Within r²SCAN+rVV10, a top Al atom (originally bonded to 6 F) carrying 1 THF on alpha-AlF₃ (011̄2), 6-fold coordinated site (1.92 nm^2 surface supercell) (remark: a state may be metastable) is found to have a Bader charge of the Al atom of 2.65 e, a total Bader charge of the ligands of 0.06 e, an outward displacement of the Al atom of -0.06 Å, a length of the Al atom's shortest bond to the surface of 1.76 Å and a number of the Al atom's remaining bonds to the surface of 5.

Within DFT-LDA, an antiparallel bilayer of H-WTe2 on SnS2 sliding from AbC AcA to AbC BaB stacking (stacking listed bottom to top, anions in uppercase, layers strained to a common in-plane lattice constant) (remark: not checked against measurements; rough, as the gap is nearly or fully closed) is found to have a change in the electrostatic potential step (vacuum above minus below) of -33.4 mV, a switchable 2D polarization (half the magnitude of the change in the vertical dipole per area) of 0.148 pC/m, a sliding barrier (out of AbC AcA stacking) of 50.60 meV per unit cell, a sliding barrier per area (out of AbC AcA stacking) of 4.663 meV/Å², a sliding barrier (out of AbC BaB stacking) of 4.16 meV per unit cell and a peak interlayer shear stress (out of AbC AcA stacking) of 878 MPa.

A Sc atom occupying a Hf lattice site adjacent to a H interstitial defect in ordered Hf₀.₅Zr₀.₅O₂ [No. 7] (polar orthorhombic phase, Hf and Zr in alternate (001) planes, charge -1, spin 1/2, about C1 symmetry, nucleus: Sc with 7 O at 2.10 to 2.32 Å and 1 H at 2.36 Å, part of the defect, 3.77 Å from the atom with the most spin) was studied in r²SCAN on HSE06 geometries (remark: this charge is never the stable one), where its net spin on the atom (in its Voronoi cell) equals 0.005 electrons.

Within r2SCAN meta-GGA, a free-standing [001] nanowire (d = 0.93 nm) of ZrSi₂ [No. 63] (15-atom Zr₅Si₁₀ repeat unit) (remark: partly reconstructed from the ideal cut; magnetic here, unlike the bulk, perhaps spuriously) is found to have a largest atomic magnetic moment of 0.38 μB, a lowest atomic magnetic moment (negative if opposed to the largest) of -0.02 μB and a net sum of the atomic magnetic moments (per 15-atom cell) of 0.44 μB.

An ordered alloy with S substituting for 1 of 8 N atoms in TiN [No. 225] (neutral Ti8N7S cell of symmetry Fm-3m) was studied in r2SCAN meta-GGA, where its mean lattice constant a (of the host's cell) equals 4.337 Å.

Within r2SCAN meta-GGA, polar orthorhombic ZrO₂ (space group Pca2_1) with 12.5% of the cations replaced by Sc and 6.25% by W (mechanically free, single Zr₂₆Sc₄W₂O₆₄ SQS, monodomain, long axis as 1, polarization as 3, sign of P taken from the fluorite reference) (remark: not checked against measurements) is found to have a piezoelectric constant d33 of -2.6 pm/V, a piezoelectric constant d31 of -8.1 pm/V, a piezoelectric constant d32 of -3.1 pm/V, a piezoelectric constant d15 of -7.5 pm/V, a piezoelectric constant d24 of 7.1 pm/V and a piezoelectric constant d33,f of a clamped film (along c) of -5.18 pm/V.

A Sn atom occupying a Ga lattice site adjacent to antisite Zn on the Ga sublattice in InGaZnO₄ [No. 10] (cation-ordered structure, total magnetic moment 1 μB for q = +1 and 0 μB for q = 0) was studied in HSE06 hybrid DFT, where its mass-weighted displacement ΔQ between the charge states (+1/0) equals 3.00 amu^½ Å and its largest displacement of an atom between the charge states (+1/0) equals 0.17 Å.

Within r2SCAN meta-GGA, polar orthorhombic (Pca21) ZrO₂ with N on 1.56% of the anion sites and Cl on 1.56% of the anion sites (at zero stress, Zr₃₂O₆₂NCl supercell without domain walls, tensor axes: 1 long axis, 3 along P (P = 0 in fluorite)) (remark: not checked against measurements) is found to have a piezoelectric constant d33 of -1.9 pm/V, a piezoelectric constant d31 of -4.3 pm/V, a piezoelectric constant d32 of -3.1 pm/V, a piezoelectric constant d15 of -4.2 pm/V, a piezoelectric constant d24 of 8.5 pm/V and a piezoelectric constant d33,f of a clamped film (along c) of -4.04 pm/V.

An O atom (bonded to 4 In; 3.61 Å from the defect) at an O vacancy with one H 4.3 Å away (charge -1; as H on metal; the missing O was bonded to 1 In and 2 Ga; the metals nearest to the vacant site are Ga at 1.6 Å, Ga at 1.7 Å, In at 1.8 Å, Ga at 2.7 Å and Ga at 4.2 Å) in amorphous In-Ga-O with In:Ga = 1:1 was studied in LAK on r²SCAN geometries (remark: such values missed their lab check; a learned potential made the glass; metals trap two of the electrons, and in HSE06 such forms are almost never as stable as charge +1), where its quadrupole coupling C_Q of ¹⁷O equals -0.77 MHz.

polar orthorhombic (Pca21) ZrO2 with Ca on 6.25% of the cation sites and Ta on 12.5% of the cation sites (stress-free, one quasi-random Zr26Ta4Ca2O64 cell) was studied in r²SCAN+rVV10, where its effective coordination number of Ta equals 6.4, its mean bond length of Ta equals 2.041 Å, its effective coordination number of Zr equals 6.6, its mean bond length of Zr equals 2.142 Å, its effective coordination number of Ca equals 6.8 and its mean bond length of Ca equals 2.301 Å.

Within LAK on r²SCAN geometries, an O atom (bonded to 2 Ga and 1 Zn at 1.79 to 1.97 Å) in amorphous Ga-Zn-O with Ga:Zn = 5:1 (defect-free, melt-quenched sample 8) (remark: such values missed their lab check; a learned potential made the glass) is found to have a quadrupole coupling C_Q of ¹⁷O of 5.30 MHz.

the reaction 1/2 [Cu(iPr-amd)]2(g) + 1/2 Al(C2H5)3(g) → Cu(s) + 1/2 Al(iPr-amd)(C2H5)2(g) + 1/2 HiPr-amd(g) + 1/2 C2H4(g) (HiPr-amd: N,N'-diisopropylacetamidine, iPr-amd: N,N'-diisopropylacetamidinate) was studied in optB88-vdW//rev-vdW-DF2 (remark: this method missed its lab check, putting depositions too far uphill), where its electronic reaction energy equals -0.92 eV, its reaction free energy with each gas at 1 bar (200 °C) equals -1.34 eV, its reaction free energy with each gas at 1 bar (300 °C) equals -1.43 eV and its reaction free energy with each gas at 1 bar (400 °C) equals -1.51 eV.

Titanium impurity atoms dissolved in Ni₂Al₃ [No. 164] (rich limits from the elemental reference phases or the onset of spontaneous vacancy formation, neglecting secondary compound phases) was studied in RPBE on r²SCAN geometries (remark: the same calculation in r2SCAN missed its lab check; this route is in doubt), where its equilibrium activation energy of diffusion by Ni vacancies, from its most stable site (Ni-rich) equals 5.99 eV, its equilibrium activation energy of diffusion by Al vacancies, from its most stable site (Ni-rich) equals 2.38 eV, its equilibrium activation energy of diffusion by Ni vacancies, from its most stable site (Al-rich) equals 2.03 eV and its equilibrium activation energy of diffusion by Al vacancies, from its most stable site (Al-rich) equals 3.37 eV.

Within DFT (PBEsol), wurtzite Al0.67Sc0.33N with Zn on 8.33% of the cation sites and Si on 8.33% of the cation sites (stress-free, one quasi-random Al24Sc16Si4Zn4N48 cell, lowest unconstrained path found for polarization reversal in 48 formula units) (remark: not checked against measurements) is found to have a switching barrier of 58.7 meV per formula unit.

The band of the bend of CH bonded to two C and two Ta (the 2nd highest in wavenumber of 9 such; 2 modes per cell) at the reacting site after the step RuCp2 → Ru(C5H5)* + C5H5* on Ta(110) with no preadsorbed species (supercell cross-section 1.2 nm²) was studied in r²SCAN+rVV10 (remark: not checked against measurements; the product may have lower forms), where its infrared intensity (per cell, field normal to the surface) equals 0.0 km/mol.

Within ωB97X-D3(BJ), the product complex of the gas-phase silylation Sc(Me-amd)Cp2 + SiH4 → Sc(Me-amd)(SiH3)Cp + CpH (singlet; Me-amd: N,N'-dimethylacetamidinate) is found to have an entropy at 298 K and 1 bar relative to the separated reactants of -135.1 J/(mol K) and a total Hirshfeld charge on the first reactant's atoms of 0.27 e.

SiBr₃N(CH₃)₂(ads) → N(CH₃)₂(ads) + SiBr₃(ads) on Mo/Si-terminated t-MoSi₂(110) was studied in harmonic transition-state theory on rev-vdW-DF2 (remark: this method missed its lab check on barriers; an adsorbate has partly split; only an estimate, as no saddle converged), where its log10 of the forward rate constant in s⁻¹ (200 °C) equals 3.0, its log10 of the forward rate constant in s⁻¹ (300 °C) equals 4.8 and its log10 of the forward rate constant in s⁻¹ (400 °C) equals 6.0.

the attack of HF₂⁻, accompanied by NH₄⁺, that cleaves the Ge–Si bond of GeH₂(OH)-SiH₃ (a molecular model of SiGe) in water (3 additional explicit water molecules, 1 M preassociated etchant, alternative associative pathway, not the lowest path found) was studied in PBE0-D3(BJ)/SMD//B3LYP-D4 (remark: this method missed its lab check; rough, as a constrained structure stands in for a saddle; ωB97M-V's barriers for Ge and SiGe are far above those from measured etch rates), where its Gibbs energy barrier at 25 °C (largest rise from the reactants or any minimum reached first) equals 147.0 kJ/mol.

A Ga atom (bonded to 4 O; 3.78 Å from the defect) at interstitial H (charge +1; as a hydroxyl; nearest metals Ga at 2.4 Å, Ga at 2.4 Å, Zn at 2.5 Å, Zn at 2.6 Å and Zn at 2.9 Å) in amorphous Ga-Zn-O with Ga:Zn = 1:1 was studied in HSE06 on r²SCAN geometries (remark: such values missed their lab check; a learned potential made the glass), where its quadrupole coupling C_Q of ⁷¹Ga equals 12.3 MHz.

Within rev-vdW-DF2, the reaction Ni(iPr-dad)* → Ni* + iPr-dad* on Al-terminated NiAl(100) (iPr-dad: 1,4-diisopropyl-1,4-diazabutadiene) (remark: the saddle has no imaginary mode on a rigid slab; the barrier may be too low, as DFT didn't follow the whole path; an earlier saddle may be higher) is found to have a Ni-C distance in the transition state (breaking bond) of 2.92 Å, a net Bader charge on the adsorbate in the transition state of -4.54 e and a zero-point correction to the forward barrier of -0.08 eV.

A Li atom occupying a Ga lattice site adjacent to a Zr atom occupying a Ga lattice site in beta-Ga₂O₃ (charge 0, spin 1/2, on the Ga site with 4 O at a mean 1.84 Å and the Ga site with 6 O at a mean 2.00 Å, about C1 symmetry, nucleus: Zr with 6 O at 1.92 to 2.29 Å, part of the defect, 4.48 Å from the atom with the most spin) was studied in HSE06 hybrid DFT (remark: the isotropic part is numerically unsure by about 3 MHz; the isotropic part lacks core polarization), where its isotropic ⁹¹Zr hyperfine coupling a equals -0.42 MHz.

K-doped perovskite CaTiO₃ with 1 V_O (2 K_Ca per 8 f.u.) (lowest-energy configuration found, zero stress, space group Pm, pseudocubic axes with a ≤ b ≤ c) was studied in PBEsol on r²SCAN+rVV10 geometries (remark: not checked against measurements), where its mean Born effective charge of Ca along a equals 2.55 e, its mean Born effective charge of Ca along b equals 2.47 e, its mean Born effective charge of Ca along c equals 2.41 e, its mean Born effective charge of K along a equals 1.14 e, its mean Born effective charge of K along b equals 1.13 e and its mean Born effective charge of K along c equals 1.18 e.

An In atom occupying a Hf lattice site adjacent to a H interstitial defect in monoclinic HfO₂ [No. 14] (spin magnetic moments of 1 and 0 μB in charge states -1 and -2, respectively, metastable in charge state -1) was studied in HISS (remark: one charge is never the lowest (negative U); the pair isn't bound at some charges; the host also self-traps holes; such barriers missed their lab check, and real ones can be far lower), where its classical capture barrier from the configuration-coordinate curves (hole capture at charge -2) equals 0.69 eV and its Marcus capture barrier (hole capture at charge -2) equals 0.23 eV.

A freestanding 2.23 nm (0001) film of Re [No. 194] (10-layer slab) was studied in RPBE on rescaled r²SCAN geometries, where its density of states at the Fermi level equals 0.709 states/(eV atom).